Calculated properties

Within LDA, NbCrN2 (R-3m, no. 166) is found to have a net spin moment of 0.41 μ_B/atom.

Within PBEsol, InAl2P3 (Imm2) is found to have an a-axis length of 3.960 Å, a b-axis lattice constant of 11.87 Å, a c-axis lattice parameter of 5.600 Å, a crystallographic density D_x of 3.301 g/cm3 and a mean nearest-neighbour (NN) spacing of 2.390 Å.

Within PBE, MoV2TaSe6 (R3, no. 146) (biaxially strained by +1.5% in the (0001) plane) (remark: doubtful: the smearing may have much effect on the result) is found to have a net spin moment of 0.28 μ_B/atom.

Within PBEsol, Ga3AsSb2 (P3m1, no. 156) is found to have a mean atomic volume of 26.6 Å³ per atom.

calcite-type GaBO3 (R-3c, no. 167) (under biaxial strain of +3% in the (10-10) plane, other dimensions fixed) was studied in PBEsol (remark: doubtful), where its directionally averaged hole effective mass (harmonic mean) equals 1.353 m_0.

Hg2SSe (R-3m, no. 166) was studied in PBEsol (remark: doubtful), where its near-Fermi-level density of states (DOS, window half-width ≈ 0.2 eV) equals 0.455 states/eV per atom.

LiPO3 (R3m, no. 160) was studied in rev-vdW-DF2 (remark: without LO-TO splitting), where its highest phonon wavenumber at q = 0 (without LO–TO splitting) equals 1239 1/cm.

CaCdMg2Se4 (Cm, no. 8) was studied in r²SCAN, where its E_form equals -1.40 eV/atom.

In3CoLu2 (P63/mmc, no. 194) (+1.2% axial strain in the [0001] direction) was studied in PBEsol, where its net spin moment equals 0.03 μ_B/atom.

Within MACE-MPA-0 (machine-learned potential), PdPt3O3Te (Pm) (remark: doubtful: it relaxed to a cell whose proportions differ from the given one's by over 8%) is found to have a lowest optical phonon frequency at Γ (imaginary shown as negative) of 42.09 1/cm.

Co8Nb3Ta (P-4m2, no. 115) (biaxially strained by -1% in the (001) plane) was studied in LDA, where its mean atomic volume equals 11.8 Å³ per atom.

NiRb2Te2 (Immm, no. 71) (-1% axial strain in the [010] direction) was studied in r2SCAN+rVV10, where its E_strain equals 0.343 meV per atom and its stress along the uniaxial loading direction (positive for tension) equals -0.322 GPa.

Within HSE06@PBE, YRbF4 (R-3m, no. 166) is found to have a theoretical lowest direct bandgap of 9.395 eV.

Within PBEsol, VHfCu2O4 (P4/mmm, no. 123) (at 8 gigapascals) is found to have a net spin moment of 0.28 μ_B/atom.

AlMn2ScAs (I4mm, no. 107) (non-spin-polarized) was studied in PBEsol, where its mean atomic volume equals 14.8 Å³ per atom.

Within PBEsol, Au3InPd4 (P-3m1) is found to have a near-Fermi-level density of states (DOS, window half-width ≈ 0.4 eV) of 0.581 states/eV per atom.